We ran rev-vdW-DF2 on the band of the antisymmetric Si-C stretch of C bonded to four Si (mixed with the rock of SiH2 bonded to C and Cl; the higher in wavenumber of 2 such; one mode per cell) at the reacting site after the step SiH2Cl2(g) → SiH2Cl* + Cl* (at the two atoms of one dimer (bare Si and bare C)) on Si(001)-(2×1) surface terminated with hydrogen except at the reaction site (supercell cross-section 2.4 nm²) (remark: the product may have lower forms) and found that its harmonic vibrational wavenumber ν̃ is 617 1/cm.

When a pair made of a P atom occupying a Te lattice site and a Te vacancy defect in zinc-blende CdTe (space group F-43m, no. 216) (charge +1, Cs symmetry, further mode above the host's phonon bands: the only one, largest on a Cd with 3 Te as neighbours) is calculated with r2SCAN meta-GGA, the ω<sub>harm</sub> is 171 1/cm.